First-principles data

Calculations on tetragonal AlSc5Sb2 in I4/mcm, tetragonal with r²SCAN yield an EFG Vzz (Al) of 1.89 ×10²¹ V/m², an aluminum electric field gradient (EFG) asymmetry parameter of 0.00, a magnitude of e²qQ/h at the Al site of 6.71 MHz, a frequency of the uppermost Al NQR line of 2.01 MHz, an EFG Vzz (Sb) of -11.3 ×10²¹ V/m² and an antimony electric field gradient (EFG) asymmetry parameter of 0.87. Calculations on orthorhombic ordered YGe0.75Si0.25 in Pmm2, orthorhombic with r²SCAN yield an EFG Vzz (Si) of -3.46 ×10²¹ V/m² and a silicon electric field gradient (EFG) asymmetry parameter of 0.42.